Computed values

Compound; Symmetry; Case; Method; Remark; Result
ZrN; Fm-3m; Ga migration by the vacancy mechanism, on N's site, paired with a vacancy of N, rich limits set by the pure elements or spontaneous vacancies, ignoring other compounds; RPBE on r2SCAN geometries; "the same calculation in r2SCAN missed its lab check; diffusion in real samples may be far faster"; "activation energy for diffusion including vacancy formation in the zirconium-rich limit 2.81 eV; activation energy for diffusion including vacancy formation in the nitrogen-rich limit 4.78 eV"
rhodium aluminide; Pm-3m; Ga diffusion via vacancies, Al-site species + V_Al pair, chemical-potential range cut off by elemental precipitation or spontaneous vacancies, stability against other compounds not imposed; optB86b-vdW on r2SCAN geometries; "the same calculation in r2SCAN missed its lab check; diffusion in real samples may be far faster"; "activation energy for diffusion including vacancy formation in the rhodium-rich limit 1.88 eV; activation energy for diffusion including vacancy formation in the aluminum-rich limit 3.61 eV"
hafnium nitride; Fm-3m; Ir diffusion via vacancies, Hf-site species + V_Hf pair, chemical-potential range cut off by elemental precipitation or spontaneous vacancies, stability against other compounds not imposed; optB86b-vdW on r2SCAN geometries; "the same calculation in r2SCAN missed its lab check; diffusion in real samples may be far faster"; "activation energy for diffusion including vacancy formation in the hafnium-rich limit 4.39 eV; activation energy for diffusion including vacancy formation in the nitrogen-rich limit 2.73 eV"
ditungsten carbide; P-31m; Pt diffusion via vacancies, W-site species + V_W pair, chemical-potential range cut off by elemental precipitation or spontaneous vacancies, stability against other compounds not imposed; optB86b-vdW on r2SCAN geometries; "the same calculation in r2SCAN missed its lab check; diffusion in real samples may be far faster"; "activation energy for diffusion including vacancy formation in the tungsten-rich limit 4.24 eV; activation energy for diffusion including vacancy formation in the carbon-rich limit 4.16 eV"
AlOs; Pm-3m; Zn diffusion via vacancies, Al-site species + V_Al pair, chemical-potential range cut off by elemental precipitation or spontaneous vacancies, stability against other compounds not imposed; PBEsol on r2SCAN geometries; "the same calculation in r2SCAN missed its lab check; an upper bound; diffusion in real samples may be far faster"; "activation energy for diffusion including vacancy formation in the osmium-rich limit 5.96 eV; activation energy for diffusion including vacancy formation in the aluminum-rich limit 6.67 eV"
hafnium carbide; Fm-3m; Ru diffusion via vacancies, Hf-site species + V_Hf pair, chemical-potential range cut off by elemental precipitation or spontaneous vacancies, stability against other compounds not imposed; PBEsol on r2SCAN geometries; "the same calculation in r2SCAN missed its lab check; a lower path may be missing; diffusion in real samples may be far faster"; "activation energy for diffusion including vacancy formation in the hafnium-rich limit 11.40 eV; activation energy for diffusion including vacancy formation in the carbon-rich limit 10.18 eV"
ScAl; Pm-3m; Fe migration by the vacancy mechanism, on Al's site, paired with a vacancy of Al, rich limits set by the pure elements or spontaneous vacancies, ignoring other compounds; optB86b-vdW on r2SCAN geometries; "the same calculation in r2SCAN missed its lab check; the whole cell distorts, so it may depend on the cell's size; an upper bound; diffusion in real samples may be far faster"; "activation energy for diffusion including vacancy formation in the scandium-rich limit 3.00 eV; activation energy for diffusion including vacancy formation in the aluminum-rich limit 3.95 eV"
titanium carbide; Fm-3m; Os diffusion via vacancies, C-site species + V_C pair, chemical-potential range cut off by elemental precipitation or spontaneous vacancies, stability against other compounds not imposed; optB86b-vdW on r2SCAN geometries; "the same calculation in r2SCAN missed its lab check; an upper bound; diffusion in real samples may be far faster"; "activation energy for diffusion including vacancy formation in the titanium-rich limit 1.13 eV; activation energy for diffusion including vacancy formation in the carbon-rich limit 1.99 eV"
molybdenum mononitride; Pnma; Zr diffusion via vacancies, on the Mo site, paired with a V_Mo, axes b < c < a, rich limits from the pure elements or spontaneous vacancy formation, competing phases ignored; PBEsol on r2SCAN geometries; "the same calculation in r2SCAN missed its lab check; the perfect host can distort, which makes this less sure; a structure wasn't relaxed in its final electronic state; diffusion in real samples may be far faster"; "activation energy for diffusion including vacancy formation in the molybdenum-rich limit 4.09 eV; activation energy for diffusion including vacancy formation in the nitrogen-rich limit 3.02 eV"
zirconium; P6₃/mmc; In diffusion via vacancies, substitutional on the Zr site, paired with V_Zr; RPBE on r2SCAN geometries; the same calculation in r2SCAN missed its lab check on differences between solutes; "activation energy of diffusion with equilibrium vacancies 2.73 eV; Q at fixed vacancy concentration 0.68 eV"
ZrC; Fm-3m; Y migration by the vacancy mechanism, on Zr's site, paired with a vacancy of Zr, rich limits set by the pure elements or spontaneous vacancies, ignoring other compounds; PBEsol on r2SCAN geometries; "the same calculation in r2SCAN missed its lab check; a lower path may be missing; diffusion in real samples may be far faster"; "activation energy for diffusion including vacancy formation in the zirconium-rich limit 11.73 eV; activation energy for diffusion including vacancy formation in the carbon-rich limit 10.76 eV"
TiN; Fm-3m; Rh migration by the vacancy mechanism, on N's site, paired with a vacancy of N, rich limits set by the pure elements or spontaneous vacancies, ignoring other compounds; r2SCAN; "this method missed its lab check; diffusion in real samples may be far faster"; "activation energy for diffusion including vacancy formation in the titanium-rich limit 3.37 eV; activation energy for diffusion including vacancy formation in the nitrogen-rich limit 5.59 eV"
Al₃Ru₂; I4/mmm; Ir diffusion via vacancies, Ru-site species + V_Ru pair, chemical-potential range cut off by elemental precipitation or spontaneous vacancies, stability against other compounds not imposed; RPBE on r2SCAN geometries; "the same calculation in r2SCAN missed its lab check; diffusion in real samples may be far faster"; "activation energy for diffusion including vacancy formation in the ruthenium-rich limit 5.48 eV; activation energy for diffusion including vacancy formation in the aluminum-rich limit 3.80 eV"
NiSi; Pnma; Rh migration by the vacancy mechanism, starting from Rh on Si's site and a vacancy of Si, whose lowest pair has Rh moved to Ni's site, axes b < a < c, rich limits set by the pure elements or spontaneous vacancies, ignoring other compounds; RPBE on r2SCAN geometries; "the same calculation in r2SCAN missed its lab check; may not be converged with the cell's size; an upper bound; diffusion in real samples may be far faster"; "activation energy for diffusion including vacancy formation in the nickel-rich limit 1.27 eV; activation energy for diffusion including vacancy formation in the silicon-rich limit 2.20 eV"
Al₃Ni₂; P-3m1; Zn diffusion via vacancies, Ni-site species + V_Ni pair, chemical-potential range cut off by elemental precipitation or spontaneous vacancies, stability against other compounds not imposed; r2SCAN; "this method missed its lab check; an upper bound; diffusion in real samples may be far faster"; "activation energy for diffusion including vacancy formation in the nickel-rich limit 4.95 eV; activation energy for diffusion including vacancy formation in the aluminum-rich limit 3.35 eV"